Calculated properties

According to r2SCAN+rVV10, the reaction NH3 → NH2* + H* (dissociative adsorption) on clean Cu(111) (surface cell area 0.88 nm²) has a TS bond length of the H–N bond that is cleaved of 1.57 Å and a lower bound on the size of the imaginary frequency along the reaction coordinate at the TS of 1294 cm^-1.

At the rev-vdW-DF2 level, the step 1,3-cyclohexadiene* → cyclo[CH₂CHCHCHCHCH]* + H* on Mo(110) bearing a precoverage of 10.7 F atoms per nm² (1.12 nm² cell, chd: 1,3-cyclohexadiene) (remark: this method missed its lab check on clean surfaces' barriers; the layer has a lower arrangement that the search missed; the layer rearranges into a higher form than its reference, and a lower one may exist; any barrier to entering the layer is left out) shows an apparent activation energy relative to the gas-phase reactant of -1.98 eV.

According to B3LYP-D4/C-PCM, the transition state in the aqueous oxidation of the Ge-Ge bond of GeH(GeH3)(SiH3)-GeH3 (a cluster model of SiGe) by peracetic acid (3 further explicit waters, etchant at 1 mol/L, one-step oxidation; at this point: 2 Ge-O bonds form, Ge-Ge breaks, O-O breaks and H transfer) has a length of the Ge–Ge bond to the leaving group of 2.586 Å, an absolute value of the imaginary frequency of 499 cm^-1, a length of the forming Ge–O bond of 2.391 Å and a forming bond–leaving group bond angle of 59 deg.

According to PBEsol ΔSCF on r2SCAN geometries, substitutional Si on the Hf site paired with substitutional Si on the Hf site (Si_{Hf}–Si_{Hf}) in monoclinic HfO₂ (charge -2, atom: O with 1 Si at 1.66 Å and 2 Hf at 2.30 to 2.39 Å, 1.7 Å from the defect) (remark: such values missed their lab check) has an O 1s BE shift referenced to the same crystallographic site in the pristine host of -0.53 eV and an O 1s binding energy minus its site-averaged value in the defect-free lattice of -0.29 eV.